Calculated properties

[DFT (r2SCAN)] Sm2Fe3Si5 (space group No. 128): 5d-projected electron count per Sm site in the occupied bands = 2.5, normalized first moment of the occupied Sm 5d projected density of states about E_F = -2.97 eV, 3d-projected electron count per Fe site in the occupied bands = 7.1, normalized first moment of the occupied Fe 3d projected density of states about E_F = -1.89 eV, 3p-projected electron count per Si site in the occupied bands = 2.8, normalized first moment of the occupied Si 3p projected density of states about E_F = -3.82 eV
[DFT (r2SCAN)] BaSnTeO6 (space group P312): mean atoms-in-molecules (AIM) charge on Ba = 1.72 e, mean atoms-in-molecules (AIM) charge on Sn = 2.56 e, mean atoms-in-molecules (AIM) charge on Te = 3.40 e, mean atoms-in-molecules (AIM) charge on O = -1.28 e
[hybrid DFT (HSE06)] Mn3PS8 (space group R-3m): calculated bandgap = 0.30 eV
[DFT (r2SCAN)] MgZnHfO4 (space group No. 74): effective electron mass in the a direction = 0.38 m_e, m_e* along c = 0.41 m_e, electron effective mass along b = 0.45 m_e
[r²SCAN+U+rVV10] SrIn2CrBr6 (space group P-1): heat of formation = -1.25 eV/atom
[hybrid DFT (HSE06)] Ag2P2O7 (space group C2/m): calculated minimum direct energy gap = 2.11 eV
[hybrid DFT (HSE06)] Y3Sb2As (space group No. 164): calculated bandgap = 0.00 eV
[DFT (r2SCAN)] Ni4BP (space group No. 15): interband imaginary permittivity ε″ at 3 eV = 12, interband imaginary permittivity ε″ at 5 eV = 8.0
[r²SCAN+rVV10] MgHgSe2 (space group Cm): mean atomic volume = 24.9 Å³ per atom
[r²SCAN+rVV10] RbCuPu2Se4 (space group No. 63): E above hull = 0.0 meV atom⁻¹, cohesion energy = 4.47 eV/atom, volumetric mass density = 7.29 g/cm^3, formation energy E_f calculated with spin–orbit coupling (SOC) = -1.550 eV/atom
[DFT (r2SCAN)] Ba2Sr3Al5Ge (space group No. 187): unscreened plasma frequency = 2.13 eV, square root of the mean-square Fermi velocity = 4.43 ×10⁵ m/s, bulk resistivity × electron mean free path = 51.1 ×10⁻¹⁶ Ω m², minimum plasma frequency = 1.54 eV, largest principal plasma frequency = 2.36 eV, resistivity × MFP along the best axis = 41.0 ×10⁻¹⁶ Ω m²
[hybrid DFT (HSE06)] La2Th5O13 (space group No. 160): calculated minimum direct energy gap = 4.07 eV, calculated band gap including spin-orbit coupling = 3.57 eV, calculated minimum direct band gap with spin-orbit coupling = 3.97 eV
[DFT (r2SCAN)] Ca2PdPt3Ge4 (space group No. 115): unscreened plasma frequency = 4.74 eV, square root of the mean-square Fermi velocity = 6.15 ×10⁵ m/s, bulk resistivity × electron mean free path = 13.8 ×10⁻¹⁶ Ω m², minimum plasma frequency = 2.52 eV, largest principal plasma frequency = 5.53 eV, resistivity × MFP along the best axis = 10.1 ×10⁻¹⁶ Ω m²
[DFT (r2SCAN)] LaRh6SiAs3 (space group P-6m2): interband imaginary permittivity ε″ at 3 eV = 15, interband imaginary permittivity ε″ at 5 eV = 8.8
[DFT (r2SCAN)] Ca4Ni4Ge3 (space group No. 63): single-crystal elastic constant C44 = 19.7 GPa, single-crystal elastic constant C55 = 53.7 GPa, single-crystal elastic constant C66 = 25.4 GPa
[DFT (r2SCAN)] ordered Ba0.5Sr0.5Ga (space group No. 123): lightness (L*) = 82, CIELAB a* (+ red, − green) = -2, color parameter b* = -1, CIELAB chroma C* = 2
[r²SCAN+rVV10] C14H12N2O5 (space group No. 2): hole effective mass m_h* at 6° from [100] = 7.1 m_e, effective mass of holes at 16° to the ac-plane normal = 13 m_e
[DFT (r2SCAN)] Ti5IrZn2 (space group No. 139) (remark: metallic, and in good metals electrons carry most of the heat): B/G ratio = 2.40, longitudinal acoustic velocity = 5.45 km/s, v_t = 2.82 km/s, mean acoustic wave velocity = 3.16 km/s, Debye temperature = 377 K, theoretical minimum κ_L = 0.99 W/m-K
[DFT (r2SCAN)] Sr3Ni2Zn4 (space group No. 12): calculated bandgap = 0.00 eV
[r²SCAN+rVV10] La4FeBi2 (space group No. 139): 6s-projected electron count per Bi site in the occupied bands = 1.6, normalized first moment of the occupied Bi 6s projected density of states about E_F = -10.81 eV, 6p-projected electron count per Bi site in the occupied bands = 3.8, normalized first moment of the occupied Bi 6p projected density of states about E_F = -2.37 eV
[DFT (r2SCAN)] TaRu2Au (space group No. 123): absorption cross section per particle volume (C_abs/V) for a small sphere immersed in water, 400 to 700 nm = 6.8 μm²/μm³, absorption cross section per particle volume (C_abs/V) for a small sphere immersed in water, 700 to 1350 nm = 3.4 μm²/μm³
[DFT (r2SCAN)] Rb2BaPa2O7 (space group No. 139): mean Bader basin volume V_Bader of Rb = 27.1 Å^3, mean Bader basin volume V_Bader of Ba = 23.6 Å^3, mean Bader basin volume V_Bader of Pa = 15.7 Å^3, mean Bader basin volume V_Bader of O = 16.4 Å^3
[DFT (r2SCAN)] BaNi2Sn2 (space group C2/m): mean atoms-in-molecules (AIM) charge on Ba = 1.27 e, mean atoms-in-molecules (AIM) charge on Ni = -0.46 e, mean atoms-in-molecules (AIM) charge on Sn = -0.18 e
[DFT (r2SCAN)] W2CrFe3 (space group No. 166): absolute local spin moment on Fe including SOC = 2.24 Bohr magnetons
[r²SCAN+U] Cs2ZnFe3F12 (space group No. 12): magnitude of C_Q(Zn) = 7.60 MHz, highest zero-field quadrupole resonance frequency of the Zn nuclei = 2.22 MHz
[DFT (r2SCAN)] BaSr(SeO3)2 (space group No. 148): density-of-states mass of conduction electrons = 7.8 m_e, 300 K effective density of conduction-band states N_C = 5.5e+20 cm^-3, gap to the next-higher conduction band = 0.37 eV, hole eff. mass = 2.5 m_e, density-of-states mass m_d* for holes = 3.3 m_e, effective density of states for holes at T = 300 K = 1.5e+20 cm^-3
[r²SCAN+rVV10] Ca6Au2NS (space group No. 14): DOS at E_F = 0.63 per eV per atom
[r²SCAN+U] Mn5Sn(PO4)6 (space group P1): EFG tensor eigenvalue V_zz for Sn = -2.22 ×10²¹ V/m², quadrupole asymmetry parameter for tin = 0.88
[r²SCAN+rVV10] C13H8ClNO4 (space group No. 9): electron effective mass m_e* at 4° from the (001) normal = 3.0 m_e, electron effective mass along b = 19 m_e, electron effective mass m_e* at 4° from a = 33 m_e
[DFT (r2SCAN)] Sr2MgIn3Sn4 (space group No. 115): R(450 nm) = 61 %, R(550 nm) = 62 %, R(633 nm) = 57 %, R(650 nm) = 56 %
[DFT (r2SCAN)] NiAl2Si (space group No. 164): λ at the reflectance dip = 410 nm, dip reflectivity R_dip = 47 %
[DFT (r2SCAN)] Ti5TaIn2 (space group No. 139): mean atomic volume = 18.3 Å³ per atom